First-principles data

As measured, MgO (Fm-3m) has an ionisation energy of 6.7 eV (MIES). According to r²SCAN, a (1 1 0) slab of MgO (t_film = 10.4 Å) has an ionization potential of 4.82 eV.
According to optB86b-vdW, an ultrathin sheet of NiPSe3 (remark: not the ground state) has a magnetic moment of 0.29 μB per atom.
At the r2SCAN+rVV10 level, a sheet of ZrNCl [R-3m] (2 layers) shows an electron effective mass of 0.54 m_0.
At the vdW-DF level, a (11-20) slab of LiNbO3-type LiTaO3 (t_film = 7.8 Å) (remark: doubtful: it includes the strain energy of another functional's geometry) shows a surface energy γ of 1.38 J/m².
According to PBE, the (11-20) surface of VSiC2 [R3m] (7.7 Å film) has an electronic DOS in a window of about ±0.2 eV centered on the Fermi energy of 0.391 states/eV per atom.
According to PBEsol, SnSi3Ge2C2 [Cm] has an electronic DOS in a window of about ±0.4 eV centered on the Fermi energy of 0.169 states/eV per atom.
At the rigid-ion Morse (force field) level, ordered Mg0.8Zn0.2O [I4/m, No. 87] shows a single-crystal elastic constant C44 of 108.5 GPa, a Poisson's ratio (Voigt–Reuss–Hill average) of 0.251, a polycrystalline longitudinal sound velocity of 8.519 km s⁻¹, a shear sound speed (polycrystalline) of 4.915 km s⁻¹ and a θ_D from elastic constants of 769.0 K.
According to PBE, a V_Ge^{×} center (next to 2 Ge and 2 Si) in Si3Ge2Sn [Imm2, No. 44] (30-atom simulation cell) has a calculated electronic gap between occupied and empty levels of 0.000 eV.
At the PBE level, CoB [Pnma, No. 62] (remark: doubtful) shows an electronic DOS in a window of about ±0.2 eV centered on the Fermi energy of 0.174 states/eV per atom.
According to PBE, the (010) surface of TiNbO4 [Cmmm] (6.8 Å film) (remark: doubtful: it includes the strain energy of another functional's geometry) has a surface energy γ of 0.55 J/m².
At the PBEsol level, a (11-20) slab of ordered Mg0.5Zn0.5Se [P3m1, No. 156] (t_film = 6.1 Å) shows an electron affinity of 3.47 eV.
At the PBE level, a (10-10) slab of NiAs-type SnCu [P63/mmc, No. 194] (t_film = 14.2 Å) shows a calculated bandgap energy of 0.00 eV.
In the lab, GeS (phase not stated) shows a band gap of 1.65 eV (direct). According to PBEsol, GeS [R3m, No. 160] has a calculated bandgap energy of 0.26 eV.
At the PBE level, the (11-20) surface of NiPt [R-3m] (5.4 Å film) shows a magnetic moment of 0.59 μB per atom.
According to r²SCAN, Cd substituting for Al (next to 9 Al and 3 Mo) in MoAl5 [P-1] (1 in 30) has a substitutional energy of 1.03 eV.
At the PBEsol level, a V_Si^{×} center (site 2 of 2) in HfZrSi2O8 [I-4m2, No. 119] (36-atom supercell, referenced to the pure elements) (remark: doubtful: it includes the strain energy of another functional's geometry) shows a formation energy of 15.29 eV.
According to PBEsol, a neutral N vacancy in AlBN2 [P-4m2] (32-atom cell) has a calculated maximum bandgap in the neighbourhood of the Fermi energy of 1.881 eV and a calculated electronic gap between occupied and empty levels of 0.000 eV.
At the PBEsol level, K4Se3S3 [P1] shows a formation energy from the elements of -0.79 eV per atom.
According to PBE, an ultrathin sheet of CdNiTiTe4 (remark: doubtful) has an E_vac − E_F of 4.60 eV.
At the MACE-MPA-0 (machine-learned potential) level, a neutral O vacancy (site 1 of 6) in SnCuO2 [Pm] (24-atom cell, from the pure elements) shows a formation energy of 2.59 eV.
According to PBEsol, C15 CaAl2 has an electronic DOS in a window of about ±0.4 eV centered on the Fermi energy of 0.480 states/eV per atom.
At the r²SCAN level, VHf2NbO8 [I-4, No. 82] shows a formation energy from the elements of -3.26 eV per atom.
According to PBEsol+D3(BJ), a (10-11) slab of BaGe3 [P63/mmc, No. 194] (t_film = 11.5 Å) (remark: doubtful: it includes the strain energy of another functional's geometry) has a surface energy γ of 0.79 J/m².
According to PBE, a neutral Hf vacancy (8-fold site) in Hf2SnSiO8 [I-4m2] (24-atom cell) has an average outward displacement of the defect's nearest neighbors of 0.282 Å and a largest displacement of a host atom of 0.399 Å.